First-principles data

Q: What does DFT-r2SCAN give for LiCuMgSiS<sub>4</sub> (I-4, no. 82)?
A: The shear modulus is 25 GPa and the Young's modulus is 66 GPa.

Q: What does r2SCAN+rVV10 give for Bi<sub>8</sub>InSe<sub>12</sub> (P-3m1, no. 164)?
A: The shear modulus is 12 GPa and the Young's modulus is 31 GPa.

Task: estimate the DFT-r2SCAN result for NiRuSi2 (P21).
Answer: shear modulus 106 GPa and Young's modulus 277 GPa

Q: What does r2SCAN+rVV10 give for KVTe<sub>2</sub> (C2/m, no. 12)?
A: The shear modulus is 21 GPa and the Young's modulus is 53 GPa.

Task: estimate the DFT-r2SCAN result for YRu2Ge2 (I4/mmm).
Answer: shear modulus 67 GPa and Young's modulus 175 GPa

Q: What does DFT-r2SCAN give for NaPa<sub>3</sub>P<sub>4</sub> (R-3m, no. 166)?
A: The shear modulus is 39 GPa and the Young's modulus is 100 GPa.

Task: estimate the r2SCAN+rVV10 result for CaHf<sub>8</sub>Sn<sub>7</sub>S<sub>24</sub> (Pm, no. 6).
Answer: shear modulus 23 GPa and Young's modulus 57 GPa

Task: estimate the DFT-r2SCAN result for Mn<sub>2</sub>GeO<sub>6</sub> (P-31m, no. 162).
Answer: shear modulus 150 GPa and Young's modulus 377 GPa

Task: estimate the DFT-r2SCAN result for ZnBe3Te4 (Pmn21).
Answer: shear modulus 37 GPa and Young's modulus 91 GPa

Q: What does DFT (LDA) give for Sc<sub>2</sub>Zr<sub>17</sub>Cu<sub>6</sub>Ga<sub>3</sub>Si<sub>25</sub>S<sub>4</sub> (Amm2, no. 38)?
A: The shear modulus is 90 GPa and the Young's modulus is 220 GPa.

Q: What does r2SCAN+rVV10 give for copper aluminium ditelluride (CuAlTe<sub>2</sub>) (P2<sub>1</sub>/c, no. 14)?
A: The shear modulus is 18 GPa and the Young's modulus is 46 GPa.

Task: estimate the DFT-r2SCAN result for ZnPtO3 (R-3).
Answer: shear modulus 41 GPa and Young's modulus 116 GPa

Q: What does DFT-r2SCAN give for K<sub>2</sub>LaSb<sub>3</sub>O<sub>10</sub> (I4<sub>1</sub>/amd, no. 141)?
A: The shear modulus is 89 GPa and the Young's modulus is 218 GPa.

Q: What does r2SCAN+rVV10 give for ferrous thiocyanate (Fe(SCN)<sub>2</sub>) (C2/m, no. 12)?
A: The shear modulus is 13 GPa and the Young's modulus is 34 GPa.

Q: What does r2SCAN+rVV10 give for LiVO<sub>2</sub>(OH)<sub>2</sub> (C2/c, no. 15)?
A: The shear modulus is 26 GPa and the Young's modulus is 67 GPa.

Q: What does DFT-r2SCAN give for SeS (P3221)?
A: The shear modulus is 7 GPa and the Young's modulus is 17 GPa.

Q: What does DFT-r2SCAN give for Ca<sub>8</sub>Au<sub>3</sub>Si<sub>12</sub> (Amm2, no. 38)?
A: The shear modulus is 47 GPa and the Young's modulus is 114 GPa.

Task: estimate the DFT-r2SCAN result for HfTa<sub>2</sub>O<sub>7</sub> (Cm, no. 8).
Answer: shear modulus 69 GPa and Young's modulus 184 GPa

Q: What does DFT-r2SCAN give for PtGeTe (P2<sub>1</sub>3, no. 198)?
A: The shear modulus is 74.2 GPa and the Young's modulus is 185 GPa.

Q: What does r2SCAN+rVV10 give for Sc<sub>25</sub>Te<sub>36</sub> (C2/m, no. 12)?
A: The shear modulus is 25 GPa and the Young's modulus is 62 GPa.

Q: What does DFT-r2SCAN give for Li<sub>4</sub>HgGe<sub>2</sub>O<sub>7</sub> (Cc, no. 9)?
A: The shear modulus is 33 GPa and the Young's modulus is 86 GPa.

Q: What does DFT-r2SCAN give for Hf<sub>3</sub>TeO<sub>8</sub> (P2<sub>1</sub>/c, no. 14)?
A: The shear modulus is 32 GPa and the Young's modulus is 86 GPa.

Task: estimate the DFT-r2SCAN result for Ca<sub>2</sub>As<sub>2</sub>O<sub>5</sub> (Pnma, no. 62).
Answer: shear modulus 35 GPa and Young's modulus 89 GPa

Task: estimate the DFT-r2SCAN result for Zn<sub>4</sub>GaAl<sub>5</sub>S<sub>12</sub> (P1, no. 1).
Answer: shear modulus 25 GPa and Young's modulus 63 GPa